| Formula | Symmetry | Method | Result |
|---|---|---|---|
| Au3Sn6Bi2Sb | C2/m, monoclinic | PET-OMat-S (machine-learned potential) | polycrystalline shear modulus in the Voigt-Reuss-Hill approximation 22.00 GPa; Hill Young's modulus EH 58.35 GPa; highest Γ-point phonon frequency of the simulation cell 117.8 1/cm; AuSn2Sb–AuSn2Bi mixing energy (R-3m endmembers as reference) -1.016 meV per atom; νH 0.326; longitudinal wave speed cL in a polycrystal 3.017 km/s |
| SnHf2SiO8 | Immm, orthorhombic | PET-OMAD-S (machine-learned potential) | polycrystalline shear modulus in the Voigt-Reuss-Hill approximation 100.9 GPa; Hill Young's modulus EH 262.2 GPa; νH 0.300; longitudinal wave speed cL in a polycrystal 6.702 km/s; shear sound speed (polycrystalline) 3.585 km/s; Debye temperature ΘD from the average sound velocity 533.8 K |
| CaScGa | P4/nmm, tetragonal | PET-MAD-S 1.6 (machine-learned potential) | polycrystalline shear modulus in the Voigt-Reuss-Hill approximation 41.05 GPa; Hill Young's modulus EH 98.82 GPa; elastic stiffness constant C11 109.6 GPa; elastic stiffness constant C12 18.42 GPa; elastic stiffness constant C13 35.45 GPa; elastic stiffness constant C33 102.7 GPa |
| TcPd2PtO6 | Cmmm, orthorhombic | PET-OMat-S (machine-learned potential) | polycrystalline shear modulus in the Voigt-Reuss-Hill approximation 31.08 GPa; Hill Young's modulus EH 88.60 GPa; νH 0.425; longitudinal wave speed cL in a polycrystal 5.245 km/s; shear sound speed (polycrystalline) 1.892 km/s; Debye temperature ΘD from the average sound velocity 283.4 K |
| Mg4ZnCd3Ga4 | P-43m, cubic | PET-OMAD-S (machine-learned potential) | polycrystalline shear modulus in the Voigt-Reuss-Hill approximation 12.04 GPa; Hill Young's modulus EH 33.33 GPa; elastic stiffness constant C11 56.01 GPa; elastic stiffness constant C12 43.93 GPa; elastic stiffness constant C44 19.05 GPa; νH 0.384 |
| BeAg2SnTe4 | I-42m, tetragonal | PET-OMat-S (machine-learned potential) | polycrystalline shear modulus in the Voigt-Reuss-Hill approximation 15.67 GPa; Hill Young's modulus EH 41.72 GPa; elastic stiffness constant C11 53.92 GPa; elastic stiffness constant C12 36.40 GPa; elastic stiffness constant C13 32.73 GPa; elastic stiffness constant C33 59.22 GPa |
| Mg2YIr2 | I4/mmm, tetragonal | MACE-MPA-0 (machine-learned potential) | polycrystalline shear modulus in the Voigt-Reuss-Hill approximation 19.00 GPa; Hill Young's modulus EH 53.50 GPa; elastic stiffness constant C11 120.9 GPa; elastic stiffness constant C12 73.02 GPa; elastic stiffness constant C13 84.13 GPa; elastic stiffness constant C33 163.2 GPa |
| TiMoCo6 | P4/mmm, tetragonal | PET-OMat-S (machine-learned potential) | polycrystalline shear modulus in the Voigt-Reuss-Hill approximation 115.8 GPa; Hill Young's modulus EH 292.0 GPa; elastic stiffness constant C11 299.8 GPa; elastic stiffness constant C12 161.6 GPa; elastic stiffness constant C13 155.1 GPa; elastic stiffness constant C33 293.2 GPa |